First-principles data

We ran HSE06 on r²SCAN geometries on an O atom (neighbours Ga at 1.78 Å (which has 4 O), Zn at 1.91 Å (4 O), Zn at 2.03 Å (3 O); 2.67 Å from the defect) at an O vacancy holding one H (charge -1; as H on metal; the missing O was bonded to 1 In, 1 Ga and 2 Zn; nearest metals Zn at 1.8 Å, In at 2.0 Å, Ga at 2.2 Å, Zn at 2.3 Å and In at 3.4 Å) in amorphous InGaZnO4 (cooled at 270 K/ps) (remark: such values missed their lab check; a learned potential made the glass; it may ionize in a larger cell; metals trap two of the electrons, and in HSE06 such forms are almost never as stable as charge +1; includes a lasting rearrangement of the glass) and found that its ¹⁷O C_Q is -4.83 MHz and its EFG asymmetry parameter η is 0.60. We ran transition-state theory on ωB97M-V//r²SCAN+rVV10 on the reaction O-H* + RuCpEt(CO)2 → O-RuEt(CO)2* + CpH (RuCpEt(CO)2 = dicarbonyl(cyclopentadienyl)(ethyl)ruthenium) on methyl-functionalized amorphous SiO2 (model of SiOCH) with 2.8 Si-CH3/nm² and 1.4 OH/nm² (surface cell area 1.45 nm², p = 10 Pa) (remark: r2SCAN+rVV10 missed its lab check on sticking probabilities; one patch of a glass that a learned potential made; the slab may have a lower form) and found that its log10 of net reaction events per site per second at 150 °C, disregarding competing reactions is -13.1, its log10 of net reaction events per site per second at 250 °C, disregarding competing reactions is -10.0, its log10 of net reaction events per site per second at 350 °C, disregarding competing reactions is -8.2 and its log10 of net reaction events per site per second at 450 °C, disregarding competing reactions is -7.1. We ran rev-vdW-DF2 on atomic O adsorbed on Ru(0001) precovered with 1.3 dmpd per nm² (1.59 nm² cell, dmpd: 2,4-dimethylpentadienyl) (remark: this method missed its lab check on clean surfaces; the clean surface's cell may differ in width) and found that its change in adsorption energy relative to the clean surface (positive = weaker binding) is 0.04 eV. We ran r²SCAN+rVV10 on the reaction O-[C4H12NSi]* + HfCp(NMe2)3 → O-Hf(C5H5)(NMe2)2* + [C4H12NSi]NMe2 (HfCp(NMe2)3 = (cyclopentadienyl)tris(dimethylamido)hafnium) at a full inhibitor layer of bis(dimethylamino)dimethylsilane (bound by SiMe2(NMe2)2 + H* → SiC4H12N* + C2H7N; 1.7 per nm²), less one molecule per cell, on a-HfO2 with an OH site density of 6.7 sites/nm² (1.19 nm² surface unit cell) (remark: not checked against measurements; one patch of a glass that a learned potential made) and found that its reaction energy before product desorption, relative to the separated reactants is -1.20 eV and its overall energy change of reaction from isolated reactants to isolated products is 0.02 eV. We ran r²SCAN+rVV10//rev-vdW-DF2 on an adlayer of PhMe on Mo(110) (1.75 nm² surface supercell) (remark: not checked against measurements; a forced packing, past saturation) and found that its average adsorption energy per adsorbate at a coverage of 2.9 nm⁻² (negative if bound) is -2.09 eV. We ran r²SCAN+rVV10 on H2 adsorbed on a full inhibitor layer of acetylacetone (enol) (bound by Hacac + NH2* → C5H7O2* + NH3; 3.4 per nm²) on amorphous Si3N4 with 4.3 NH2 and 4.3 NH per nm² (1.16 nm² cell) (remark: one patch of a glass that a learned potential made; the slab has a lower form) and found that its adsorption-induced change in cell dipole moment, positive with the positive end outward is -0.01 e Å, its zero-point energy correction to the adsorption energy is 0.06 eV and its entropy change on adsorption (harmonic approximation, 250 °C, 1 bar) is -73 J/(mol K). When a 2-atom Re cluster on Si(111), with one H on each top Si atom (lowest form found, including any reaction with the surface) is calculated with rev-vdW-DF2 (remark: the same calculation in r2SCAN+rVV10 missed its lab check; it reacts with the surface, and a lower structure may well be missing), the average adatom–adatom binding energy per atom of the cluster, isolated-adatom reference (positive = attractive) is 0.24 eV, the energy per atom relative to the bulk metal is 3.21 eV and the E_bind per atom, free-atom reference (positive = stable) is 4.87 eV.